{"compound": "F2INTi2", "space_group": "Pmmm, orthorhombic", "method": "SevenNet-0 (machine-learned potential)", "Voigt–Reuss–Hill shear modulus [GPa]": 49.23, "Hill Young's modulus EH [GPa]": 127.2, "ν_VRH": 0.291, "longitudinal wave velocity of the polycrystalline aggregate [km s⁻¹]": 5.891, "S-wave velocity of the polycrystalline material [km s⁻¹]": 3.196, "Debye temperature from elastic wave velocities [K]": 423.4}